Calculated properties

Crystal & Space group & Theory & Real part of the dielectric function at 633 nm & Imaginary part of the dielectric constant at a wavelength of 633 nm \\
\hline
Nb2V5W4 & P-1 & r2SCAN & -1.3 & 25 \\